When the (001) surface of Co4Ir5 (Immm) (ending in half a plane of Ir over Co2Ir) is calculated with DFT (r2SCAN), the Δz of surface Ir (positive away from the slab center) is -0.10 Å. We ran DFT (r2SCAN) on the (101) surface of BaMn2Ge2 (I4/mmm) (ending in half a plane of Ba over Mn) and found that its Δz of surface Ba (positive away from the slab center) is -0.11 Å. When a (010) slab of LiNa3P2O7 (C222_1, no. 20) (top layer Li, then a half layer of Na and 2 O) is calculated with DFT (r2SCAN), the Δz of surface Li (positive away from the slab center) is -0.37 Å. We ran DFT (r2SCAN) on a (11-1) slab of BiLaO4 (C2/c, no. 15) (top layer O, then Bi) and found that its Δz of surface O (positive away from the slab center) is 0.11 Å. We ran DFT (r2SCAN) on a (100) slab of NiCrP (Pnma, no. 62) (top layer Cr, then Ni) and found that its Δz of surface Cr (positive away from the slab center) is -0.17 Å. We ran r²SCAN+rVV10 on a (01-1) slab of KC6O3NH2Cl2 (P-1, no. 2) (top layer a half layer of Cl, then H) and found that its Δz of surface Cl (positive away from the slab center) is 0.05 Å. We ran r²SCAN+rVV10 on a (001) slab of ReOF4 (rhenium(VI) oxytetrafluoride) (C2/c, no. 15) (top layer F (out of ReF2), then O, F, Re, 2 F, F, F, ReF (out of ReF2), F, O, O, F, ReF2, O, F, F, Re, F, 2 F, 2 F, F, Re, F, F, O, ReF2 and F) and found that its Δz of surface F (positive away from the slab center) is -0.07 Å. When a (103) slab of Ni2BaP2 (I4/mmm, no. 139) (top layer Ni, then BaP2) is calculated with DFT (r2SCAN), the Δz of surface Ni (positive away from the slab center) is -0.41 Å.